Computed values

According to r²SCAN, substitutional Si on the Ge site at the Lomer dislocation core in Ge in Fd-3m (Burgers vector 1/2⟨110⟩, line along ⟨110⟩, glide plane (001), core structure: 5/7 ring, one defect per 16.1 Å of line) (remark: the crystal between the cell's cores is strongly sheared) has a distance from Si to its nearest atom (in the bulk, charge 0) of 2.42 Å, a Löwdin charge of Si (in the bulk, charge 0) of 0.13 e and a relaxation volume (in the bulk, charge 0) of -3.3 Å³. At the rev-vdW-DF2//r2SCAN+rVV10 level, the reaction Sc* + 3 H(Me2amd)(g) → Sc vacancy holding 3 H + Sc(Me2amd)3(g) (Me2amd = N,N'-dimethylacetamidinate) at a top Sc atom (originally bonded to 5 O) on clean (111) surface of bixbyite Sc2O3 (1.67 nm² slab cell) (remark: r2SCAN+rVV10 missed its lab check on which materials etch) shows an overall reaction energy per atom removed of 0.88 eV. At the RPBE on r2SCAN geometries level, In solute in niobium nitride (NbN) in P-6m2 (chemical potentials bounded by the elemental phases or spontaneous vacancy formation, competing compounds not considered) (remark: the same calculation in r2SCAN missed its lab check) shows an equilibrium activation energy of diffusion by Nb vacancies, from its most stable site (Nb-rich) of 5.55 eV, an equilibrium activation energy of diffusion by N vacancies, from its most stable site (Nb-rich) of 8.80 eV, an equilibrium activation energy of diffusion by Nb vacancies, from its most stable site (N-rich) of 3.64 eV and an equilibrium activation energy of diffusion by N vacancies, from its most stable site (N-rich) of 14.53 eV. At the r2SCAN+rVV10//rev-vdW-DF2 level, the reaction of adsorbed cyclo[C(CH2CH)CHCHCHCH] with adsorbed O to adsorbed cyclo[C(CH2C)CHCHCHCH] and OH on Ir(100) (remark: not checked against measurements) shows a reaction energy (each species adsorbed separately) of -0.26 eV. According to PBEsol on rescaled r2SCAN geometries, Ti on one Ru site paired with Cl displaced from the center of a second, vacant Ru site in hexagonal ruthenium in #194 (96-site supercell, 2.30 Å apart, on lattice sites 2.65 Å apart, sharing 2 host neighbours, Cl beside 2 Ru) (remark: the same calculation in r2SCAN missed its lab check on indium's pairs in Cu and Ag; may include binding to the vacancy beside Cl) has a binding energy (positive if they attract) of 0.355 eV. At the DD-r2SCAN level, the gallium–zinc complex (Ga_Zn–Zn_Ga) in indium gallium zinc oxide (InGaZnO4) in P2/m (ordered-cation model, N↑ − N↓ equivalent to 1 μB at q = +1 and 0 μB at q = 0, q = 0 not in its lowest-energy configuration but a metastable one) (remark: such values missed their lab check) shows a vertical emission energy if radiative (electron capture at charge +1) of 1.94 eV, a vertical photoionization energy (electron release from charge 0) of 4.02 eV, a vertical emission energy if radiative (hole capture at charge 0) of 0.06 eV and a vertical photoionization energy (hole release from charge +1) of 2.14 eV. At the LAK ΔSCF on r2SCAN geometries level, a Ga atom (neighbours O at 1.86, 1.87, 2.00 and 2.03 Å; H at 1.65 Å; nearest metal In at 3.05 Å; 1.65 Å from the defect) at an O vacancy holding one H (charge +1; as H on metal; the missing O was bonded to 1 In and 2 Ga; nearest metals Ga at 1.9 Å, In at 2.2 Å, Ga at 2.4 Å, Ga at 2.9 Å and Ga at 3.5 Å) in a-In-Ga-O (cation ratio In:Ga = 1:1) (remark: not checked against measurements; a learned potential made the glass; without the cell's charged background, about 0.2 eV higher per unit of positive charge) shows a core-level Ga 2p binding-energy shift (relative to its element's mean in the defect-free film) of 0.18 eV. According to HSE06 on r2SCAN geometries, a Ga atom (bonded to 4 O; 2.94 Å from the defect) at an O vacancy (charge +2; the missing O was bonded to 2 Ga and 1 Zn; nearest metals Zn at 2.5 Å, Ga at 2.9 Å, Ga at 2.9 Å, Zn at 2.9 Å and Ga at 3.1 Å) in a-Ga-Zn-O (cation ratio Ga:Zn = 1:1) (remark: such values missed their lab check; a learned potential made the glass; includes a lasting rearrangement of the glass) has a quadrupole coupling C_Q of ⁷¹Ga of -35.2 MHz.